Computed values

La5V3O7Se6 (Pmmn) by r2SCAN meta-GGA → magnetic ordering (Curie) temperature 31 K, T_MFA 118 K, Curie–Weiss temperature 106 K, magnon bandwidth W 92 meV, magnon stiffness 41 meV Å², exchange stiffness 0.17 pJ/m
Cu2MgSn3S8 (R-3m) by HSE06 + SOC → intrinsic Seebeck coefficient at 900 K with DOS scattering -746 μV K⁻¹
Hf5Ni2Pt (Ibam) by r2SCAN meta-GGA → EFG Vzz (Pt) 19.2 ×10²¹ V/m², EFG asymmetry (Pt) 0.82
C12H20N6O8S2Zn (C2/m) by r2SCAN+rVV10 shifted to the HSE06 gap → calculated blueshift of the absorption onset from the bandgap 0.06 eV
Au(001) on LiTaO3(11−20) (lithium niobate structure) by r2SCAN+rVV10 with HSE06 band edges → Ec − EF at the interface 1.44 eV
YSb3S6 (P21/m), hole carriers by HSE06 + SOC → thermoelectric power at 300 K and a carrier density of 1e+21 cm⁻³ 12 μV K⁻¹
NiIrSi (Pnma), Mössbauer hyperfine parameters of 193Ir by r2SCAN meta-GGA → ΔEQ(Ir) 1.52 mm/s, EFG Vzz (Ir) 9.82 ×10²¹ V/m², EFG asymmetry (Ir) 0.15
platinum manganese (MnPt) (P4/mmm) by r2SCAN + SOC → magneto-crystalline anisotropy energy density K_MCA 0.71 MJ/m³, magnetocrystalline energy 0.13 meV per magnetic atom
CuAu2Zn (P4/mmm), 197Au Mössbauer spectrum by r2SCAN meta-GGA → ΔEQ(Au) -1.03 mm/s, EFG Vzz (Au) -9.18 ×10²¹ V/m², EFG asymmetry (Au) 0.60
CaScPt (Pnma) by r2SCAN meta-GGA → EFG Vzz (Pt) -16.1 ×10²¹ V/m², EFG asymmetry (Pt) 0.53
yttrium oxycyanamide (Y2O2(CN2)) (P63/mmc), hole carriers by HSE06 + SOC → thermoelectric power at 900 K and a carrier density of 1e+18 cm⁻³ 830 μV K⁻¹, thermoelectric power at 900 K and a carrier density of 1e+19 cm⁻³ 632 μV K⁻¹, thermoelectric power at 900 K and a carrier density of 1e+20 cm⁻³ 434 μV K⁻¹, thermoelectric power at 900 K and a carrier density of 1e+21 cm⁻³ 236 μV K⁻¹
monoclinic bismuth manganite (C2/c) by HSE06 hybrid DFT → μ_spin(Mn) 3.35 μB; vs experiment: BiMnO3 (monoclinic perovskite, C2): ordered moment 3.2 μB (for Mn, 20 K, neutron powder diffraction)